According to HISS, a nanosheet of GaAl<sub>2</sub>Te<sub>3</sub> [C2/m] (2L) has an EA of 3.15 eV.

At the DFT-PBEsol level, an ordered Bi<sub>2</sub>S<sub>1.5</sub>Se<sub>1.5</sub>(1 1 0) slab [Pmc2<sub>1</sub>] (7.8 Å thin film) shows an EA of 4.26 eV.

According to DFT-HSE06, an Al<sub>2</sub>TeSe<sub>4</sub>(1 0 0) slab [I4/m] (11.2 Å thin film) has an EA of 4.62 eV.

According to DFT-HSE06, an YCuSe<sub>2</sub>(11-20) slab [P3m1] (6.1 Å thin film) has an EA of 3.19 eV.

According to MS0, a sheet of InGeS3 [P-31m] (4 layers) has an EA of 4.53 eV.

According to DFT-r2SCAN, Ti substituting for As in a sheet of InAsS3 (1 in 4) (remark: doubtful) has an EA of 5.31 eV.

According to HSE12s, the (100) surface of AlBN2 [P-4m2] (9.8 Å film) has an EA of 2.81 eV.

According to TASK, a (100) film of K2CdSiTe4 (about 13 Å thick (on the ordered crystal's own axes)) has an EA of 3.27 eV.

According to DFT-PBEsol, a Pb<sub>4</sub>SnS<sub>5</sub>(0 1 0) slab [C2/m] (4.1 Å thin film) has an EA of 3.18 eV.

At the DFT-HSE06 level, a RbLiTeCl<sub>6</sub>(11-20) slab [P312] (9.9 Å thin film) shows an EA of 4.18 eV.

According to DFT (LDA), the (001) surface of YScO3 [Pnma] (5.4 Å film) has an EA of 2.88 eV.

According to DFT-PBEsol, an AgTlO<sub>2</sub>(11-20) slab [R-3m] (5.1 Å thin film) has an EA of 4.99 eV.

At the DFT-PBEsol level, a film with its surfaces parallel to the (11-20) planes of CdInSbSe (around 9 Å in thickness, indices relative to the ordered structure's axes, outermost Sb exchanged for P) shows an EA of 4.34 eV.

According to DFT-HSE06, a Ba<sub>2</sub>CdAsBi(1 0 0) slab [Cmc2<sub>1</sub>] (7.1 Å thin film) has an EA of 3.08 eV.

According to DFT-PBEsol, the (010) surface of double perovskite Ca2FeOsO6 [P21/c] (11.0 Å film) (remark: doubtful) has an EA of 4.44 eV.

At the r²SCAN+rVV10 level, a RbMgMnCl<sub>6</sub>(1 0 0) slab [C2] (13.0 Å thin film) shows an EA of 6.34 eV.

At the BLYP level, the neutral point defect V<sub>Se</sub> (next to 3 Al) in a sheet of InAlSe<sub>3</sub> (45-atom host supercell) (remark: doubtful) shows an EA of 5.41 eV.

At the DFT-HSE06 level, a CsZnBr<sub>3</sub>(1 1 0) slab [C2/m] (7.7 Å thin film) shows an EA of 2.12 eV.

At the HSE12 level, an ordered Rb<sub>0.5</sub>K<sub>0.5</sub>ZnP(11-20) slab [P-3m1] (10.1 Å thin film) shows an EA of 2.07 eV.

According to DFT (LDA), the (001) surface of AgBS2 [C2/c] (9.2 Å film) has an EA of 4.42 eV.

According to DFT (LDA), the neutral point defect Se<sub>Te</sub> in a sheet of CuBiSeTe (32-atom host supercell) has an EA of 5.06 eV.

According to r²SCAN+SOC, a KZnSb(11-20) slab [P-6m2] (9.0 Å thin film) has an EA of 2.53 eV.

At the DFT-HSE06 level, an YCuS<sub>2</sub>(1 0 0) slab [Pnma] (13.3 Å thin film) shows an EA of 3.35 eV.

According to HISS, a neutral Se vacancy (next to 2 Al and 1 Ga) in a sheet of GaAlSe3 (60-atom cell) (remark: doubtful) has an EA of 3.88 eV.